First-principles data

PBE+D3(BJ) gives PbZrS2F2 (P4mm) an atomic volume of 16.9 A^3/atom.